[r²SCAN+DMFT at 600 K with a fixed double counting, paramagnetic] Mn4NiIrAs (P4/mmm), double counting: fixed, kelvin: 600: DMFT gap in the paramagnetic phase = 0.0 eV, maximum persistent local magnetic moment along one axis in the paramagnetic state (DMFT) = 3.46 μ_B, largest instantaneous local magnetic moment along one axis from DMFT = 3.64 μ_B